Computed values

a-InGaZnO₄, 11 non-hydroxyl O atoms (those within 4 Å of the defect) at interstitial H (charge +1; as a hydroxyl; nearest metals Zn at 2.3 Å, Ga at 2.5 Å, Zn at 2.6 Å, Ga at 2.7 Å and Zn at 3.4 Å) / DFT-r2SCAN (remark: not checked against measurements; a learned potential made the glass; without the cell's charged background, about 0.2 eV higher per unit of positive charge) / average initial-state O 1s core-level binding energy shift relative to the same atoms in the defect-free structure: 0.19 eV
HfO₂, tetragonal, S.G. P42/nmc, 3.12% of cation sites occupied by Sn, no applied stress, one SQS realization with cell contents Hf₃₁SnO₆₄ / r2SCAN+rVV10 (remark: not checked against measurements) / tr(ε_∞)/3: 4.76
Si2 adsorbed on Si-terminated tetragonal WSi2(112) / rev-vdW-DF2 (remark: the surface itself rearranges) / q_ads (Bader): 0.20 e / adsorbate-induced work function change, one adsorbate per 1.24 nm²: 0.15 eV / highest harmonic wavenumber of the adsorbate: 360 cm^-1
reaction Cu(dmap)2* + H* → Cu(dmap)* + Hdmap* on Al-terminated θ-CuAl2(001), Hdmap: 1-dimethylamino-2-propanol, dmap: 1-dimethylamino-2-propoxide / optB88-vdW//rev-vdW-DF2 (remark: this method puts whole depositions too far uphill) / energy of reaction with all species adsorbed separately: 0.29 eV
cubic boron nitride, boron vacancy neighboring a nitrogen vacancy, net charge +2, S = 1 spin state, roughly trigonal (C_3v) / DD-PBE0 on HSE06 geometries (remark: such values missed their lab check; not corrected for spin contamination) / ZFS parameter D (spin-spin only): 3989 MHz / magnitude of the transverse zero-field splitting from dipolar spin-spin coupling alone: 0.00 MHz
gaseous RuCl2, name: ruthenium dichloride / ωB97X-D3(BJ) / centre-to-ligand Ru–Cl distance: 2.236 angstrom / θ_Cl-Ru-Cl: 180 deg
amorphous InGaZnO_x (In/Ga/Zn molar ratio 2/3/1), Ga atom (bonded to 5 O; 2.63 Å from the defect) at an O vacancy (charge +2; the missing O was bonded to 1 In and 2 Ga; nearest metals In at 2.1 Å, Ga at 2.3 Å, Ga at 2.5 Å, Ga at 2.6 Å and Ga at 3.5 Å) / DFT-r2SCAN (remark: not checked against measurements; a learned potential made the glass; without the cell's charged background, about 0.2 eV higher per unit of positive charge; with the core hole its sign may differ) / ΔE_B(Ga 1s, initial state) with respect to the pristine-film Ga average: -0.21 eV / Ga 1s binding energy shift without final-state effects, relative to the same atom in the absence of the defect: -0.23 eV
Ir(cod)Cp adsorbed on Ir(111), cod: 1,5-cyclooctadiene / rev-vdW-DF2 / d_min(C–Ir), adsorbate C to surface Ir: 2.11 angstrom / longest Ir-C bond length in the adsorbate: 2.33 angstrom / longest C–C bond in the adsorbed species: 1.54 angstrom / intra-adsorbate Ir–H bond length: 1.95 angstrom / intra-adsorbate C–H bond length: 1.27 angstrom
a-SiO₂ (4.1 OH/nm²), reaction O-H* + Ru(dmbd)(CO)3 → O-Ru(CO)3(dmbd·H)* (Ru(dmbd)(CO)3 = tricarbonyl(2,3-dimethylbutadiene)ruthenium) at a full inhibitor layer of butylphosphonic acid (bound by BuPO3H2 + OH* → PC4H10O3* + H2O; 3.4 per nm²), less one molecule per cell,, surface cell area 1.45 nm², p = 10 Pa / transition-state theory on rev-vdW-DF2//r2SCAN+rVV10 (remark: not checked against measurements; an unconfirmed saddle; one patch of a glass that a learned potential made; the slab has a lower form; with estimated vibrations) / log10(k/s⁻¹) from the adsorbed state at 250 °C: -4.9
rhombohedral indium monoselenide, selenium-site hydrogen, 3a site, CN = 3 (In), d_avg = 2.65 Å / r2SCAN+rVV10 with HSE06 band edges (remark: a further charge may be stable; this method missed its lab check) / most positive thermodynamically stable charge state: 1 e / lower limit of the stable charge states: -1 e
BaSn₅ (P6/mmm, No. 191), r2SCAN lattice parameters and atomic positions / r2SCAN with spin–orbit coupling + Boltzmann transport with a constant mean free path (remark: the same calculation in r2SCAN missed its lab check; so anisotropic that a polycrystal's value can lie far from the mean) / 295 K Hall concentration (unsigned, from the mean Hall coefficient): 2.91 ×10²² cm⁻³ / carrier Hall mobility normalised to a mean free path of 1 nm at 295 K: 1.55 cm²/Vs
monoclinic ZrO₂ (space group P21/c) with silicon at a cation fraction of 12.5% filling one adjacent cation plane after another, the planes being normal to the polar phase's a axis, Zr₂₈Si₄O₆₄ supercell, cell shape and volume relaxed to zero stress / r2SCAN+rVV10 (remark: the monoclinic phase is strongly distorted) / mass density ρ: 5.571 g/cm3 / effective frequency of the polar lattice vibrations: 351 cm^-1
beta-silicon nitride, silicon-site titanium neighboring hydrogen in an interstitial position, charge -2, spin 1/2, about Cs symmetry, nucleus: N with 2 Si at 1.69 Å and 1 Ti at 2.07 Å, 2.07 Å from the atom with the most spin / DFT-HSE06 / isotropic hyperfine parameter A_iso of ¹⁴N: -5.75 MHz / ¹⁴N anisotropic hyperfine constant b (A∥ = a + 2b): -0.53 MHz / ¹⁴N nuclear quadrupole coupling constant: 1.41 MHz / asymmetry of the EFG tensor: 0.89 / spin-up minus spin-down electron count in the atom's Voronoi cell: 0.020 electrons / atomic s spin population ρ_s (PAW sphere): -0.002 electrons
ruthenium (P6₃/mmc, No. 194), atomic fluorine adsorbed on the (0001) surface, B ledge (close-packed, triangular-microfacet riser) in an alternating A/B step train on the (011̄9) vicinal plane, not reconstructed, 10.5 Å mean terrace width, one F for each 8.1 Å of ledge / DFT-PBEsol (remark: not checked against measurements) / terrace-to-step segregation energy (lowest-energy site on each, positive for enrichment at steps): 0.43 eV / shift in step-edge energy per unit length for terrace-to-step transfer of fluorine: -54 meV/Å / base-10 logarithm of the occupation of the most favourable step site relative to the most favourable terrace site (dilute Boltzmann approximation, 25 °C): 7.3 / base-10 logarithm of the occupation of the most favourable step site relative to the most favourable terrace site (dilute Boltzmann approximation, 200 °C): 4.6 / base-10 logarithm of the occupation of the most favourable step site relative to the most favourable terrace site (dilute Boltzmann approximation, 400 °C): 3.2
solid Al(C17H32N3)(Me)2 (C17H32N3 has SMILES CCN(CC)C(=NC1CCCCC1)[N-]C1CCCCC1), C2/c molecular crystal with 2 formula units in the primitive unit cell / PBE0-D4//rev-vdW-DF2 (remark: the same calculation in rev-vdW-DF2 missed its lab check on differences between like compounds) / electronic sublimation energy (no vibrational corrections): 117.6 kJ mol⁻¹ / Δ_subH at 298 K: 114.2 kJ mol⁻¹ / D4 vdW part of the vibrationless sublimation energy: 129.0 kJ mol⁻¹
magnesium-doped tetragonal ZrO₂ (space group P42/nmc) with Mg on 6.25% of its cation sites and compensating vacancies on 3.12% of its O sites, epitaxial constraint: polar phase (111), biaxial strain +2%, orientation of lowest energy for this phase, 1 SQS, Zr₃₀Mg₂O₆₂ / r2SCAN+rVV10 (remark: this method missed its lab check; the tetragonal cell is distorted, and is tetragonal only on average) / ε_r^S (static, mean): 30.5 / out-of-plane static dielectric constant (constant strain, fourfold axis ~55° from the surface normal): 25.2 / lowest principal low-frequency permittivity at constant strain, electronic plus ionic: 20.9 / intermediate principal low-frequency dielectric constant at constant strain, ionic plus electronic: 31.7 / largest principal static dielectric constant at fixed strain: 39.0
the reaction MoO2Cl2* → MoOCl2* + O* on Mo(110) precovered with 23.2 B per nm², 1.12 nm² cell / optB88-vdW//rev-vdW-DF2 (remark: the same calculation in rev-vdW-DF2 missed its lab check on clean surfaces' barriers) / forward activation barrier from the adsorbed reactant: 0.45 eV / transition-state energy referenced to the vapour-phase reactant: -1.46 eV / transition-state destabilization relative to the clean surface, both energies referenced to the gas (positive = less stable): 3.26 eV
parallel bilayer of boron phosphide on MoS2 with its upper layer shifted 7/12 of the cell's long diagonal from AbA Ab stacking, sites lettered from the bottom, anions in capitals, strained to a common lattice, AbA Bc is at 1/3 / r2SCAN+rVV10 (remark: not checked against measurements) / energy relative to AbA Bc stacking: 33.26 meV per unit cell / interlayer separation measured between the facing planes of atoms: 3.593 angstrom / ΔV (top vacuum − bottom vacuum): 173.5 mV
gaseous CH2Cl2, name: dichloromethane / B2GP-PLYP-D3(BJ)//ωB97X-D3(BJ) (remark: not checked against measurements) / adiabatic electron affinity EA_ad (anion fragments into a weakly bound complex): 0.64 eV / E(neutral) − E(anion) at the optimised anion geometry (weakly bound fragments): 3.94 eV
alpha-alumina (R3̄c, No. 167), aluminum-site cadmium, total magnetic moment 1 μB for q = 0 and 0 μB for q = -1 / DFT-r2SCAN (remark: this method missed its lab check) / E(0/-) - E_VBM: 0.94 eV / E_CBM - E(0/-): 6.21 eV
amorphous As2Se3, reaction As-As + H2O → As-OH + H-As of one molecule with one As-As bond, at the bond with the lowest transition state found / PBE0-D3(BJ) on r2SCAN+rVV10 geometries (remark: barely checked against measurements; a learned potential made the glass; probably about 0.2 eV too low, to judge by coupled cluster on molecules; a higher saddle may lie on the way) / ΔE‡ relative to the molecule's lowest minimum beside the bond: 1.37 eV
the reaction CH3CH(CH3)OH* → CH3C(CH3)OH* + H* on Cu(111) / harmonic transition-state theory on optB88-vdW//rev-vdW-DF2 (remark: the same calculation in rev-vdW-DF2 missed its lab check on barriers; the saddle is mainly another motion than the bond's breaking) / log10 of the rate constant of the forward reaction in s⁻¹ at 200 °C: -0.2 / log10 of the rate constant of the forward reaction in s⁻¹ at 300 °C: 2.1 / log10 of the rate constant of the forward reaction in s⁻¹ at 400 °C: 3.7 / log10 of the site-normalized backward rate constant in s⁻¹ at unit coverages, 300 °C: 10.5 / log10 of the fraction of gas-phase collisions with the surface that lead to reaction at 300 °C: -9.0
gas-phase reaction Hf(NEt2)(OMe)3 → Hf(NHEt)(OMe)3 + C2H4 / r2SCAN-D4//PBE0-D3(BJ) (remark: not checked against measurements) / ΔH_rxn at 298 K: 81.2 kJ mol⁻¹
hydroxylated monoclinic HfO2(-111), with 2.3 terminal OH and 2.3 bridging OH per nm², surface Hf atom (bonded to 6 O, and to Cl of the adsorbate; 1.7 Å below the adsorbate-free surface's top heavy atom) beside reacted SiH3Cl (split into SiH3 (on Hf and O) and Cl (on Hf)), coverage 0.76 per nm² / r2SCAN on r2SCAN+rVV10 geometries (remark: other products may be lower) / net Bader charge of the hafnium atom in the ground state: 2.65 e / Hf Bader charge (core-hole state, incl. hole charge): 2.77 e